First-principles data

formula  system  theory  remark  log10 of the zero-point-corrected forward rate per second (at 125 °C)  log10 of the zero-point-corrected forward rate per second (at 400 °C)  log10 of the zero-point-corrected reverse rate per second (at 125 °C)  log10 of the zero-point-corrected reverse rate per second (at 400 °C)
a Ga dangling bond (backed by three N) near the interface of SiO2 on the polar faces of Al0.25Ga0.75N  0.6 Å into the Al0.25Ga0.75N from interface 1, the metal face, (0001), of Al0.25Ga0.75N against SiO2, total charge 0, reaction: Ga• + H2 → Ga-H + H  HSE06 + transition-state theory with a kT/h prefactor  one path at one site in one model; the H2 is bound to the site; the released atom ends up bonded, not free; not checked against measurements  -1.5  4.6  0.3  5.7